reaction Rh(acac)(cod)* → Rh(cod)* + acac* on Rh(111) precovered with 10.2 Si per nm², 1.57 nm² cell, acac: acetylacetonate, cod: 1,5-cyclooctadiene
functional: harmonic transition-state theory on RPBE//rev-vdW-DF2
remark: only an estimate, as no saddle converged; may be too fast, as any rise to the separated fragments isn't counted
log₁₀ of the surface reaction probability per collision from the gas phase at 300 °C: 0.0

HCOOH* → HCO* + OH* on PF3-precovered Mo(110) (3.6 PF3/nm²), 1.12 nm² cell
functional: harmonic transition-state theory on r²SCAN+rVV10//rev-vdW-DF2
remark: the same calculation in rev-vdW-DF2 missed its lab check on clean surfaces' barriers; any barrier to entering the layer is left out
log10 of the reactive uptake coefficient at 300 °C, excluding site blocking by the layer: 0.0

the reaction CH3OH* → CH2OH* + H* on Ru(10-15) precovered with 2.2 tmm per nm², 1.35 nm² cell, tmm: trimethylenemethane
functional: harmonic transition-state theory on r²SCAN+rVV10//rev-vdW-DF2
remark: the same calculation in rev-vdW-DF2 missed its lab check on clean surfaces' barriers; the layer has a lower arrangement that the search missed; the barrier may be far too high, as the path may not begin at the reactant's lowest pose; counts from the reactant's rearranged layer; the top may be too high, as its layer is in a higher form than the reactant's; the search may have missed a lower arrangement of the layer; any barrier to entering the layer is left out
log10 of the reactive uptake coefficient at 300 °C, excluding site blocking by the layer: -1.1

the reaction IrCl(CO)3* → IrCl(CO)2* + CO* on Ir(111) precovered with 11.6 Al per nm², 1.03 nm² cell
functional: harmonic transition-state theory on rev-vdW-DF2
remark: this method missed its lab check on clean surfaces' barriers; the search may have missed a lower arrangement of the layer; the path may rise further; only an estimate, as no saddle converged; may be too fast, as any rise to the separated fragments isn't counted; further bonds break past the saddle
log₁₀ of the surface reaction probability per collision from the gas phase at 300 °C: -5.9